DFT results

r²SCAN+rVV10 run on Na5Sr5Sm6SbS15 in I-4m2 finished: E_form = -2.14 eV per atom